DFT results

r2SCAN gives yttrium antimonide [Pm-3m] (lattice parameters set to LaSb values) a mean distance to the nearest neighbour of 3.440 Å and a mean distance from the Y site to its 8 nearest neighbours of 3.440 Å.
optB88-vdW predicts that GeIn₂S₄ [I-4m2] (remark: doubtful: it includes the strain energy of another functional's geometry) has a formation energy of -0.50 eV/atom.
HSE06 predicts that Sn3Ge3Cl16 [P1] (+3% uniaxial strain along [100]) has a mean electron effective mass of 1.25 m_e.
PBEsol predicts that Ta2CN [I41/amd] has a volume of 10.8 Å³/atom.
r2SCAN gives cesium diuranate [C2/m] (+0.75% (001) biaxial strain) (remark: without LO-TO splitting) a highest zone-center phonon frequency of 778 cm-1.
MACE-MPA-0 (machine-learned potential) predicts that KInO₂ [R-3m] (remark: without LO-TO splitting) has a highest zone-center phonon frequency of 477 cm-1.
HSE06 predicts that HfVSb [I4/mmm] has a calculated band gap of 0.00 eV.
SCAN gives C18H10F2N2 [P21/c] (remark: doubtful) a hole mass (harmonic mean over directions) of 6.516 m_e.
HSE06 predicts that Nb₈Fe [Fmmm] (remark: without LO-TO splitting) has a highest zone-center phonon frequency of 225 cm-1.
HSE06 predicts that Sc₂CuAgTe₄ [Ima2] has a calculated smallest direct gap of 1.145 eV.
LDA (VWN) gives HfNb₂P [Cmcm] (at p = 20 GPa) a density of states within about 0.2 eV of the Fermi level of 0.482 states/eV per atom.
r2SCAN predicts that Sn₃Cd₄S₃Se₄ [R3m] (remark: doubtful: it includes the strain energy of another functional's geometry) has a formation energy of -0.54 eV/atom.
MACE-MPA-0 (machine-learned potential) gives Ti₄CuAl [P4/mmm] (+1.5% (110) biaxial strain) an energy relative to the unstrained cell of 2.409 meV/atom and a mean in-plane stress, positive in tension of 1.538 GPa.
r2SCAN+D3(BJ)-ATM predicts that Si₂C₃ [Imma] (+1.6% (010) biaxial strain) (remark: doubtful: the k-mesh, or the interpolation on it, may be too coarse) has a density of states within about 0.2 eV of the Fermi level of 0.208 states/eV per atom.
rev-vdW-DF2 gives Sb₄SeO₇ [P-1] a density of 5.877 g/cm³, a mean distance to the nearest neighbour of 2.061 Å, a lattice constant a of 6.601 Å, a lattice constant b of 6.677 Å, a lattice constant c of 9.505 Å and a mean distance from the Sb site to its first shell of neighbours of 2.054 Å.
PBEsol predicts that MgLa2Cu3Al4 [P-4m2] (-1.2% biaxial strain in the (100) plane) has a calculated band gap of 0.00 eV.